Computed values

rev-vdW-DF2 predicts that an ordered monolayer of the thiol C11H25NS (R-SH → RS* + ½ H2, R = 11-aminoundecyl) on bare Rh(111) (4.02 molecules per nm², 1 per cell) has a tail gauche bond count of 0 per cell, an average number of bonds between adsorbate and surface, Nb of 3 per molecule and an average length of the bonds between the molecule's sulfur and surface rhodium of 2.49 Å. r2SCAN ΔSCF on HSE06 geometries gives an O atom (bonded to 3 Al at 1.82 to 2.13 Å and 1 In at 2.13 Å; bonded to the added In; 4.0 Å into the amorphous Al2O3 from the interface) at In on Al's site (charge 0; 5.1 Å into the amorphous Al2O3 from the interface) in a stack of amorphous Al2O3 on amorphous InGaZnO4 (remark: atoms' shifts narrowly missed their lab check; one small model of the interface) an O 1s chemical shift relative to the same atom in the absence of the defect of 0.37 eV. HSE06 predicts that substitutional Sn on the Ga site neighboring substitutional Li on the Ga site in beta-Ga2O3 (charge +1, spin 1, on the Ga site with 4 O at a mean 1.84 Å and the Ga site with 6 O at a mean 2.00 Å, about Cs symmetry, nucleus: Sn with 6 O at 2.01 to 2.12 Å, part of the defect, 4.49 Å from the atom with the most spin) has a site spin magnetisation (Voronoi-cell integration) of 0.000 electrons. optB88-vdW//rev-vdW-DF2 gives CH3OH(ads) → CH3(ads) + OH(ads) on Cp-precovered Ru(0001) (1.9 (Cp) per nm²) (in-plane cell area 1.59 nm²) (remark: the same calculation in rev-vdW-DF2 missed its lab check on clean surfaces' barriers) an activation barrier relative to the adsorbed reactant of 1.59 eV, an ETS − E(separately adsorbed products) of 2.39 eV and a transition-state energy relative to the gas-phase reactant of 0.96 eV. r2SCAN ΔSCF on r2SCAN+rVV10 geometries predicts that a Si atom (bonded to 2 N and 2 C) of intact adsorbed SiMe2(NMe2)2 on clean (100) surface of MgO (coverage = 0.71/nm2) (remark: its lab check passed, but had no case like this) has a Si 2p3/2 BE (vs. E_vac of the adsorbate-free surface, one-point calibration to experiment) of 106.26 eV. one-shot HSE06 on r2SCAN+rVV10 orbitals and geometries gives an isolated slab with 6 metal-atom layers built from bulk P21/c Hf0.5Zr0.5O2 in the (001) orientation (Hf and Zr in alternate planes, 2×1 cell, bare, doped with 1 Ge for Hf per 53 Å² cell, dopants in the outermost cation layer at the face with the lower vacuum level before doping) (remark: the same calculation in r2SCAN+rVV10 missed its lab check; includes a lasting rearrangement of the host) a Ge segregation energy from the middle of the slab, negative values favourable of -1.226 eV per Ge. RPBE gives Mg_3 cluster on TiN(111) with NH at 100% of the next-layer N sites (minimum-energy configuration found, non-reacted with the surface) (remark: the same calculation in r2SCAN+rVV10 missed its lab check; an idealized termination) a per-atom dissociation energy of the supported cluster into isolated adatoms of 0.10 eV, a reaction energy for cluster(N) → cluster(N−1) + isolated adatom, all adsorbed of 0.13 eV, a ΔE per atom relative to bulk metal of 0.36 eV and a cohesive energy per atom of the adsorbed cluster, including its bonding to the surface, vs. free atoms (positive = bound) of 0.98 eV. rev-vdW-DF2 predicts that an ordered monolayer of the sulfonic acid C8H18O3S (R-SO3H → RSO3* + ½ H2, R = octyl) on bare NiAl(110) (remark: this kind of calculation missed its lab check) has a grafting density that minimizes the energy per molecule (candidates 3.46 and 4.33) of 3.46 molecules/nm². HSE06 gives substitutional La on the Hf site neighboring substitutional Al on the Hf site in hafnium zirconium oxide HfZrO4 (Pc, No. 7) (polar orthorhombic phase, Hf and Zr in alternate (001) planes, charge -1, spin 1/2, about C1 symmetry, nucleus: O with 2 Hf at 2.05 to 2.13 Å and 1 Zr at 2.17 Å, 4.86 Å from the atom with the most spin) (remark: this charge is never the stable one) a ¹⁷O HFC principal value Aii (lowest in magnitude) of -0.29 MHz, a ¹⁷O principal hyperfine coupling constant (middle by magnitude) of -0.41 MHz, a ¹⁷O HFC principal value Aii (greatest in magnitude) of -10.0 MHz and an A_iso^core(¹⁷O) of 2.62 MHz. HSE06 on r2SCAN geometries predicts that an O atom (bonded to 3 In; 3.95 Å from the defect) at an O vacancy holding one H (charge -1; as H on metal; the missing O was bonded to 4 In; nearest metals In at 2.0 Å, In at 2.1 Å, In at 2.3 Å, In at 2.4 Å and In at 3.8 Å) in non-crystalline In-Ga oxide of metal composition In:Ga = 1:1 (remark: such values missed their lab check; a learned potential made the glass; it may ionize in a larger cell; metals trap two of the electrons, and in HSE06 such forms are almost never as stable as charge +1) has a ¹⁷O QCC (C_Q) of 5.33 MHz. BEEF-vdW on rev-vdW-DF2 geometries gives an ordered monolayer of the carboxylic acid C5H10O2 (R-COOH → RCOO* + H*, R = butyl, H* on a surface anion) on bare tetragonal SrTiO3(001), SrO-ended (3.3 × 10¹⁴ molecules/cm², 1 per cell) (remark: this kind of calculation missed its lab check; such changes were mostly too negative) a work function change upon coating (vacuum level shift, no band bending) of 1.61 eV. r2SCAN-D4//ωB97X-D3(BJ) gives the vapor-phase conversion of IrCl3 to Ir(N(CH3)2)Cl2 by protonolysis with HN(CH3)2 (byproduct HCl) (remark: the same calculation in ωB97M-V missed its lab check on activation energies; strong spin-orbit coupling is left out) a 298 K activation enthalpy for the triplet channel measured from the separated-reactant asymptote of -38.4 kJ/mol. r2SCAN gives an O atom (bonded to 1 In and 3 Ga; 2.90 Å from the defect) at interstitial H (charge +1; as a hydroxyl; nearest metals Ga at 2.4 Å, In at 2.6 Å, Ga at 2.6 Å, In at 2.9 Å and In at 2.9 Å) in amorphous 3:1:1 indium-gallium-zinc oxide (remark: not checked against measurements; a learned potential made the glass; without the cell's charged background, about 0.2 eV higher per unit of positive charge; with the core hole its sign may differ) an O 1s BE shift (initial state only) vs. mean O BE of the defect-free film of 0.03 eV and an O 1s binding energy shift without final-state effects, relative to the same atom in the absence of the defect of 0.17 eV. RPBE predicts that MeOH adsorbed on bare IrO2(110) (coverage 0.83 per nm², intact) (remark: the thin slab distorts) has a shortest O(adsorbate)-Ir(surface) bond length of 2.14 Å. r2SCAN+rVV10 gives a surface Si atom (bonded to Si and Ge, and to 2 O of the adsorbate; 2.8 Å below the adsorbate-free surface's top heavy atom; one of 2 alike) beside reacted O3 (split into 3 × O (on Si)) on clean, dimerized Si0.5Ge0.5(100) with p(2x2) dimer buckling (coverage = 0.82/nm2) (remark: one random arrangement of the alloy; other products may be lower) a silicon–silicon bond length of 2.33 Å, a Si-Ge bond distance of 2.36 Å, a distance from Si to the nearest O atom of the adsorbate of 1.62 Å and a distance from Si to its farthest bonded O neighbour in the adsorbate of 1.63 Å. HSE06 gives substitutional Rh on the Si site in O4 Si1 Zr1 (I41/amd, No. 141) (remark: less sure for a partly filled d or f shell; a charge may not be stable; the host's gap may be too narrow) a (-2/-3) triple acceptor level above the valence band of 5.48 eV, a (-2/-3) triple acceptor level below the conduction band of 0.97 eV, a (-3/-4) transition level above the valence band of 5.66 eV and a (-3/-4) transition level below the conduction band of 0.80 eV.